[DD-r2SCAN + one-dimensional multiphonon theory with HSE06 coupling] m-hafnium(IV) oxide, carbon–lanthanum complex (C_O–La_Hf), on O bonded to 4 Hf at 2.20 Å on average, magnetization 0 μB per cell at charge -1 and 1 μB per cell at charge -2, not the lowest-energy form at charge -2 (remark: a lower electronic state was found; from an extrapolated curve; such values missed their lab check badly, and real capture can be far faster): direct nonradiative multiphonon electron capture cross section at T = 300 K, initial charge state -1 = 3.4e-17 cm²
[HISS + one-dimensional multiphonon theory with HSE06 coupling] 2H-tungsten(IV) sulfide, interstitial hydrogen atom (H_i), total spin moment of 0 μB in the +1 charge state and 1 μB in the 0 charge state, with a metastable structure in the +1 charge state (remark: one vibration describes it poorly; from an extrapolated curve; near or past the s-wave limit, so it only shows fast capture; such values missed their lab check badly, and real capture can be far faster): direct nonradiative multiphonon electron capture cross section at T = 300 K, initial charge state +1 = 2.7e-13 cm²
[r2SCAN + one-dimensional multiphonon theory with HSE06 coupling] wurtzite GaN (P63mc), Fe on Ga's site next to interstitial F, net spin 3 μB at charge +1 and 4 μB at charge 0, in a metastable form at charge +1 (remark: the same atoms are lower as another defect; the pair isn't bound at some charges; one charge would lose its carrier to a band; such values missed their lab check badly, and real capture can be far faster): hole-capture cross section of the 0 charge state at 300 K, direct multiphonon process = 7.4e-16 cm²
[r2SCAN + one-dimensional multiphonon theory with HSE06 coupling] ordered Hf0.5Zr0.5O2 (No. 7), carbon dopant on an oxygen site (C_O), O site, 2 Hf + 2 Zr neighbours at a mean 2.19 Å, net moment 0 μB at charge +4 and 1 μB at charge +3, metastable form at charge +4 (remark: it has rearranged away from the named sites; from an extrapolated curve; other routes probably dominate; such values missed their lab check badly, and real capture can be far faster): direct nonradiative multiphonon electron capture cross section at T = 300 K, initial charge state +4 = 2.5e-18 cm²
[HSE06 + one-dimensional multiphonon theory] rutile titanium(IV) oxide, rhenium dopant on a titanium site (Re_Ti), total spin moment of 2 μB in the +1 charge state and 3 μB in the 0 charge state, with a metastable structure in the +1 charge state (remark: the carrier changes its orbital on the way; depends on the cell's size; from an extrapolated curve; other routes probably dominate; such values missed their lab check badly, and real capture can be far faster): direct nonradiative multiphonon electron capture cross section at T = 300 K, initial charge state +1 = 1.4e-17 cm², direct nonradiative multiphonon electron capture cross section at T = 150 K, initial charge state +1 = 1.4e-17 cm², direct nonradiative multiphonon electron capture cross section at T = 450 K, initial charge state +1 = 1.5e-17 cm², direct multiphonon rate coefficient for electron capture at T = 300 K into the defect with initial charge q = +1 = 1.7e-10 cm³/s, activation energy of the electron capture cross-section near 300 K, charge state +1 = 0.00 eV
[HISS + one-dimensional multiphonon theory with HSE06 coupling] cadmium(II) telluride, ruthenium dopant on a cadmium site (Ru_Cd), total magnetization (μB): 0 for q = +2, 1 for q = +1 (remark: such values missed their lab check badly, and real capture can be far faster): hole-capture cross section of the +1 charge state at 300 K, direct multiphonon process = 6.1e-17 cm²
[HSE06 + one-dimensional multiphonon theory] gallium monoarsenide, interstitial gold atom (Au_i), total spin moment of 1 μB in the 0 charge state and 0 μB in the -1 charge state, with a metastable structure in the -1 charge state (remark: one charge is never the lowest (negative U); such values missed their lab check badly, and real capture can be far faster): direct nonradiative multiphonon electron capture cross section at T = 300 K, initial charge state 0 = 1.5e-14 cm², direct nonradiative multiphonon electron capture cross section at T = 150 K, initial charge state 0 = 2.7e-14 cm², direct nonradiative multiphonon electron capture cross section at T = 450 K, initial charge state 0 = 1.1e-14 cm², direct multiphonon rate coefficient for electron capture at T = 300 K into the defect with initial charge q = 0 = 7.2e-07 cm³/s, activation energy of the electron capture cross-section near 300 K, charge state 0 = -0.02 eV
[HSE06 + one-dimensional multiphonon theory] aluminium nitride, molybdenum dopant on an aluminum site (Mo_Al), total spin moment of 3 μB in the 0 charge state and 4 μB in the -1 charge state, with a metastable structure in the 0 charge state (remark: such values missed their lab check badly, and real capture can be far faster): direct nonradiative multiphonon electron capture cross section at T = 300 K, initial charge state 0 = 1.7e-16 cm², direct nonradiative multiphonon electron capture cross section at T = 150 K, initial charge state 0 = 1.8e-16 cm², direct nonradiative multiphonon electron capture cross section at T = 450 K, initial charge state 0 = 2.1e-16 cm², direct multiphonon rate coefficient for electron capture at T = 300 K into the defect with initial charge q = 0 = 3.7e-09 cm³/s, activation energy of the electron capture cross-section near 300 K, charge state 0 = 0.01 eV
[DD-r2SCAN + one-dimensional multiphonon theory with HSE06 coupling] elemental silicon, zinc–carbon complex (Zn_Si–C_i), total magnetization (μB): 1 for q = +1, 0 for q = 0 (remark: it has rearranged away from the named sites; the same atoms are lower as another defect; such values missed their lab check badly, and real capture can be far faster): hole-capture cross section of the 0 charge state at 300 K, direct multiphonon process = 4.9e-16 cm²
[HISS + one-dimensional multiphonon theory with HSE06 coupling] rhombohedral LaAlO3 (R-3c), vacancy of O, net spin 0 μB at charge +2 and 1 μB at charge +1 (remark: other routes probably dominate; such values missed their lab check badly, and real capture can be far faster): direct nonradiative multiphonon electron capture cross section at T = 300 K, initial charge state +2 = 9.8e-15 cm²
[HISS + one-dimensional multiphonon theory with HSE06 coupling] beta-Ga2O3 (C2/m), Ti on Ga's site next to interstitial H, on the Ga site with 6 O neighbours at a mean 2.00 Å, net spin 0 μB at charge +2 and 1 μB at charge +1, in a metastable form at charge +1 (remark: the pair isn't bound at some charges; other routes probably dominate; such values missed their lab check badly, and real capture can be far faster): direct nonradiative multiphonon electron capture cross section at T = 300 K, initial charge state +2 = 2e-17 cm²
[r2SCAN + one-dimensional multiphonon theory with HSE06 coupling] α-aluminum(III) oxide (No. 167), magnesium–vacancy complex (Mg_Al–V_O), total magnetization (μB): 1 for q = 0, 0 for q = -1 (remark: from an extrapolated curve; other routes probably dominate; such values missed their lab check badly, and real capture can be far faster): hole-capture cross section of the -1 charge state at 300 K, direct multiphonon process = 2.3e-22 cm²
[DD-r2SCAN + one-dimensional multiphonon theory with HSE06 coupling] magnesium monoxide, lead dopant on a magnesium site (Pb_Mg), total magnetization (μB): 1 for q = +1, 0 for q = 0 (remark: other routes probably dominate; such values missed their lab check badly, and real capture can be far faster): direct nonradiative multiphonon electron capture cross section at T = 300 K, initial charge state +1 = 2.1e-23 cm²
[DD-r2SCAN + one-dimensional multiphonon theory with HSE06 coupling] m-zirconium(IV) oxide, selenium dopant on an oxygen site (Se_O), 3-fold Zr-coordinated O site, mean distance 2.09 Å, total magnetic moment 0 μB for q = 0 and 1 μB for q = -1 (remark: from an extrapolated curve; near or past the s-wave limit, so it only shows fast capture; such values missed their lab check badly, and real capture can be far faster): direct nonradiative multiphonon electron capture cross section at T = 300 K, initial charge state 0 = 1.1e-13 cm²
[HSE06 + one-dimensional multiphonon theory] cubic Y2O3 (Ia-3), Hf on Y's site, on the Y site with 6 O neighbours at a mean 2.28 Å, net spin 1 μB at charge 0 and 0 μB at charge -1, in a metastable form at charge 0 (remark: a lower electronic state was found; such values missed their lab check badly, and real capture can be far faster): direct nonradiative multiphonon electron capture cross section at T = 300 K, initial charge state 0 = 4.3e-16 cm², direct nonradiative multiphonon electron capture cross section at T = 150 K, initial charge state 0 = 2.3e-17 cm², direct nonradiative multiphonon electron capture cross section at T = 450 K, initial charge state 0 = 1.5e-15 cm², direct multiphonon rate coefficient for electron capture at T = 300 K into the defect with initial charge q = 0 = 7e-09 cm³/s, activation energy of the electron capture cross-section near 300 K, charge state 0 = 0.09 eV
[DD-r2SCAN + one-dimensional multiphonon theory with HSE06 coupling] wurtzite ZnO (P63mc), Cu on Zn's site, net spin 2 μB at charge +1 and 1 μB at charge 0 (remark: from an extrapolated curve; such values missed their lab check badly, and real capture can be far faster): hole-capture cross section of the 0 charge state at 300 K, direct multiphonon process = 1.8e-14 cm²
[HISS + one-dimensional multiphonon theory with HSE06 coupling] h-boron nitride, carbon dopant on a nitrogen site (C_N), total magnetization (μB): 1 for q = 0, 0 for q = -1 (remark: other routes probably dominate; such values missed their lab check badly, and real capture can be far faster): hole-capture cross section of the -1 charge state at 300 K, direct multiphonon process = 2.5e-22 cm²
[r2SCAN + one-dimensional multiphonon theory with HSE06 coupling] zinc monoselenide, antisite selenium on the zinc sublattice (Se_Zn), total magnetization (μB): 0 for q = +2, 1 for q = +1 (remark: a lower electronic state was found; the carrier changes its orbital on the way; one charge would lose its carrier to a band; from an extrapolated curve; other routes probably dominate; such values missed their lab check badly, and real capture can be far faster): direct nonradiative multiphonon electron capture cross section at T = 300 K, initial charge state +2 = 1.4e-17 cm²
[DD-r2SCAN + one-dimensional multiphonon theory with HSE06 coupling] 3C-carborundum, cobalt dopant on a silicon site (Co_Si), total spin moment of 1 μB in the 0 charge state and 2 μB in the -1 charge state, with a metastable structure in the -1 charge state (remark: from an extrapolated curve; other routes probably dominate; such values missed their lab check badly, and real capture can be far faster): hole-capture cross section of the -1 charge state at 300 K, direct multiphonon process = 2.1e-20 cm²
[r2SCAN + one-dimensional multiphonon theory with HSE06 coupling] rutile tin(IV) oxide (No. 136), silver dopant on a tin site (Ag_Sn), total magnetization (μB): 2 for q = -1, 1 for q = -2 (remark: one charge would lose its carrier to a band; other routes probably dominate; such values missed their lab check badly, and real capture can be far faster): hole-capture cross section of the -2 charge state at 300 K, direct multiphonon process = 2.5e-23 cm²
[HISS + one-dimensional multiphonon theory with HSE06 coupling] zinc-blende GaP (F-43m), interstitial Ga, net spin 1 μB at charge 0 and 0 μB at charge -1 (remark: one charge is never the lowest (negative U); the carrier changes its orbital on the way; such values missed their lab check badly, and real capture can be far faster): direct nonradiative multiphonon electron capture cross section at T = 300 K, initial charge state 0 = 2.3e-15 cm²
[HISS + one-dimensional multiphonon theory with HSE06 coupling] germanium, gallium–sulfur complex (Ga_Ge–S_Ge), total magnetization (μB): 1 for q = 0, 0 for q = -1 (remark: it has rearranged away from the named sites; one vibration describes it poorly; such values missed their lab check badly, and real capture can be far faster): direct nonradiative multiphonon electron capture cross section at T = 300 K, initial charge state 0 = 5.9e-15 cm²
[HISS + one-dimensional multiphonon theory with HSE06 coupling] beta-trisilicon tetranitride, titanium–hydrogen complex (Ti_Si–H_i), total spin moment of 1 μB in the 0 charge state and 0 μB in the -1 charge state, with a metastable structure in the -1 charge state (remark: a lower electronic state was found; such values missed their lab check badly, and real capture can be far faster): direct nonradiative multiphonon electron capture cross section at T = 300 K, initial charge state 0 = 7e-15 cm²
[HISS + one-dimensional multiphonon theory with HSE06 coupling] zircon-type ZrSiO4, silicon monovacancy (V_Si), total spin moment of 1 μB in the -1 charge state and 0 μB in the -2 charge state, with a metastable structure in the -2 charge state (remark: one charge is never the lowest (negative U); one vibration describes it poorly; other routes probably dominate; such values missed their lab check badly, and real capture can be far faster): hole-capture cross section of the -2 charge state at 300 K, direct multiphonon process = 1.8e-24 cm²
[HISS + one-dimensional multiphonon theory with HSE06 coupling] A-lanthanum sesquioxide, germanium dopant on a lanthanum site (Ge_La), total magnetization (μB): 1 for q = -2, 0 for q = -3 (remark: one charge is never the lowest (negative U); it has rearranged away from the named sites; such values missed their lab check badly, and real capture can be far faster): direct nonradiative multiphonon electron capture cross section at T = 300 K, initial charge state -2 = 6.3e-18 cm²